DFT results

compound	space group	case	method	remark	A_iso(¹¹¹Cd) [MHz]	axial hyperfine parameter b of ¹¹¹Cd (defined by A∥ = a + 2b) [MHz]
wurtzite GaN	P63mc	Cd on Ga's site next to interstitial F, charge -1, spin 1/2, about C1 symmetry, nucleus: Cd with 4 N at 2.15 to 2.52 Å and 1 F at 2.37 Å, part of the defect, 2.52 Å from the atom with the most spin	PBEsol on HSE06 geometries	the isotropic part lacks core polarization	137	-20.8